According to r²SCAN, Zr5Si2Te2 in Cmce has a mean Bader basin volume (Zr) of 16.1 Å³, a mean Bader basin volume (Si) of 22.2 Å³ and a mean Bader basin volume (Te) of 32.1 Å³.
According to r²SCAN, GaZrF₅ in P2₁/c, monoclinic has a mean Bader basin volume (Ga) of 22.6 Å³, a mean Bader basin volume (Zr) of 9.3 Å³ and a mean Bader basin volume (F) of 13.6 Å³.
According to r²SCAN, ScCoZn₁₁ in C2/m, monoclinic has a mean Bader basin volume (Sc) of 12.3 Å³, a mean Bader basin volume (Co) of 13.4 Å³ and a mean Bader basin volume (Zn) of 14.6 Å³.
At the r²SCAN level, FeRuRh₂ in I4/mmm, tetragonal shows a mean Bader basin volume (Fe) of 9.9 Å³, a mean Bader basin volume (Ru) of 14.4 Å³ and a mean Bader basin volume (Rh) of 14.6 Å³.
At the r2SCAN+rVV10 level, C₁₈H₃₀N₈NiO₁₀ in P1̄, triclinic shows a mean Bader basin volume (Ni) of 8.9 Å³, a mean Bader basin volume (C) of 8.6 Å³, a mean Bader basin volume (O) of 16.4 Å³, a mean Bader basin volume (N) of 14.2 Å³ and a mean Bader basin volume (H) of 4.1 Å³.
According to r2SCAN+rVV10, C₄H₃KN₂O₂S in P2/c, monoclinic has a mean Bader basin volume (K) of 20.1 Å³, a mean Bader basin volume (C) of 7.5 Å³, a mean Bader basin volume (O) of 17.3 Å³, a mean Bader basin volume (N) of 13.6 Å³, a mean Bader basin volume (H) of 3.4 Å³ and a mean Bader basin volume (S) of 29.4 Å³.
According to r²SCAN, WPt₅Zn₄ in P4/mmm, tetragonal has a mean Bader basin volume (W) of 13.3 Å³, a mean Bader basin volume (Pt) of 17.9 Å³ and a mean Bader basin volume (Zn) of 10.3 Å³.
According to r²SCAN, YFeAl4 in Pmma has a mean Bader basin volume (Y) of 16.4 Å³, a mean Bader basin volume (Fe) of 30.8 Å³ and a mean Bader basin volume (Al) of 13.9 Å³.